Q: What does CHGNet 0.3.0 (machine-learned potential) give for monoclinic AlBN2 (Cm, #8) (+3% uniaxial strain along [010])?
A: The volume is 8.9 Å³ per atom.